Simulation summary

- C2H8MgN2O4Se2 (P21/c), at 8 GPa: r²SCAN50 calculated direct band gap 7.168 eV